| formula | symmetry | functional | remark | formation energy per atom [eV atom⁻¹] |
|---|---|---|---|---|
| TaNbRh6 | P4/mmm | MS1 | - | -0.6 |
| HfTi4W5 | P4/mmm | r2SCAN+D3(BJ)+SOC | - | 0.2 |
| C16H24F4CuN2 | C2 | r2SCAN meta-GGA | doubtful: it includes the strain energy of another functional's geometry | -0.4 |
| Nb2PdSe4 | C2/m | PET-MAD-S 1.6 (machine-learned potential) | - | -0.8 |
| CaMgPd2Si2 | P-3m1 | r2SCAN+rVV10 | doubtful: it includes the strain energy of another functional's geometry | -0.7 |
| AuO | P21/c | DFT (PBEsol) | doubtful: two programs disagree under PBEsol | -0.1 |
| CrHg3 | I4/mmm | mBEEF | not the ground state | 0.2 |
| PdNi3Au3In3 | P3m1 | revTPSS | doubtful: it includes the strain energy of another functional's geometry | -0.1 |